Calculated properties

1. Au2AgIn in I-4m2, No. 119, (100) facet, 4.1-Å-thick slab: HSE06 (remark: doubtful) electronic DOS in a window of about ±0.2 eV centered on the Fermi energy 0.197 states/eV per atom